Calculated properties

Calculations on LiNbMnAl (F-43m) with r²SCAN yield a volume of 14.7 Å³/atom. With r²SCAN, we obtain for the Al$_4$Si$_4$C$_7$ (0001) surface (R$\bar{3}$m, rhombohedral) a surface energy of 1.07 J/m2. With r²SCAN+rVV10, we obtain for Ag$_2$ZnSb (C2/m, monoclinic) a volume of 19.1 Å³/atom. Calculations on BaZrWN$_4$ (P1, triclinic) with r²SCAN yield a theoretical band gap of 2.89 eV. Calculations on V$_2$CrNi (Ama2, orthorhombic) with r²SCAN yield a volume of 12.4 Å³/atom. With r²SCAN, we obtain for Fe6ScGa2Ir3O18 (P-31m) a density of 7.10 g/cm³, an energy above competing phases of 123 meV/atom and a cohesive energy of 5.28 eV/atom. Calculations on the Cr$_3$TeSe$_2$ (010) surface (Cmcm, orthorhombic) with r²SCAN+rVV10 yield a work function of 4.76 eV. Calculations on CuMgNi$_2$O$_4$ (I4/mmm, tetragonal) with r²SCAN+U yield a bulk modulus of 193 GPa. Calculations on PtN2 (Pa-3) with r²SCAN yield a shear modulus of 205 GPa and a Young's modulus of 506 GPa. With r²SCAN+rVV10, we obtain for KNaNb2O4 (P-3m1) a volume of 11.6 Å³/atom. With r²SCAN, we obtain for Zr$_2$Nb$_2$C$_3$ (C2/m, monoclinic) a net magnetic moment of 0.00 μB/atom. With r²SCAN, we obtain for MnCu$_4$Ga (P$\bar{3}$m1, trigonal) a gain of a spin spiral over the lowest collinear order of 0.0 meV per magnetic atom, a twist of the spin spiral of 0 ° per nm, an angle from collinear of the spiral's nearest spins that turn of 0.00 ° and a share of a twist's cost that competing couplings take away of 100 %. With r²SCAN+D4, we obtain for VTe2 (P-3m1) a shear modulus of 18 GPa and a Young's modulus of 45 GPa. With r²SCAN, we obtain for LaGa2 (I41/amd) (no spin) a theoretical band gap of 0.00 eV. In experiments on LaGa2 (P6/mmm), the band gap is 0 eV (a metal, no gap). With r²SCAN+U, we obtain for Ni$_2$AuF$_6$ (P2$_1$/c, monoclinic) a largest altermagnetic splitting of 0.14 eV, a mean altermagnetic splitting of 0.037 eV and a lead of the best altermagnetic order over the best other of 1.9 meV per magnetic atom. With r²SCAN, we obtain for BaGa$_2$GeTe$_5$ (C2, monoclinic) a formation energy of -0.54 eV/atom.